- SrPtSO6 (space group P312): r2SCAN (remark: doubtful) effective mass of electrons 4.10 m0